Simulation summary

- a-InGaZnO4, In atom (with a share of the trapped electrons; neighbours O at 2.14, 2.20, 2.30 and 2.36 Å; nearest metal In at 2.93 Å; 2.85 Å from the defect) at interstitial H (charge -1; as a hydroxyl; nearest metals Ga at 2.5 Å, In at 2.7 Å, In at 2.9 Å, In at 2.9 Å and Zn at 3.0 Å): r2SCAN ΔSCF (remark: not checked against measurements; a learned potential made the glass; it may ionize in a larger cell; metals trap two of the electrons, and in HSE06 such forms are almost never as stable as charge +1; includes a lasting rearrangement of the glass; without the cell's charged background, about 0.2 eV higher per unit of positive charge) core-level In 3d binding-energy shift (relative to its element's mean in the defect-free film) -0.72 eV